{"compound": "AgMn4S8", "space_group": "F-43m", "method": "r2SCAN+SOC", "spin magnetisation [T]": 0.61}
{"compound": "YHf2Fe9", "space_group": "R-3m", "method": "r2SCAN+SOC", "spin magnetisation [T]": 1.23}
{"compound": "MgFe5", "space_group": "F-43m", "method": "r2SCAN+SOC", "spin magnetisation [T]": 1.86}
{"compound": "Fe5Co24", "space_group": "I-43m", "method": "r2SCAN+SOC", "spin magnetisation [T]": 2.10}
{"compound": "Zr5FeSn3", "space_group": "P6_3/mcm", "method": "r2SCAN+SOC", "spin magnetisation [T]": 0.07}
{"compound": "Ti3VGa2", "space_group": "Cmmm", "method": "r2SCAN+SOC", "spin magnetisation [T]": 0.08}
{"compound": "VFe14Al", "space_group": "Cmmm", "method": "r2SCAN+SOC", "spin magnetisation [T]": 2.05}
{"compound": "ZnMnF6", "space_group": "P-31c", "method": "r2SCAN+SOC", "spin magnetisation [T]": 0.38, "experiment": "ZnMnF6 (phase not stated): saturation moment per atom = 0.359 μB (4.2 K)"}
{"compound": "Fe6Ni5Zn", "space_group": "Cmmm", "method": "r2SCAN+SOC", "spin magnetisation [T]": 1.73}
{"compound": "CaFe4Al8", "space_group": "I4/mmm", "method": "r2SCAN+SOC", "spin magnetisation [T]": 0.48}
{"compound": "HfMnRuIr", "space_group": "F-43m", "method": "r2SCAN+SOC", "spin magnetisation [T]": 0.80}
{"compound": "CrFe2Ni", "space_group": "Cmm2", "method": "r2SCAN+SOC", "spin magnetisation [T]": 1.36}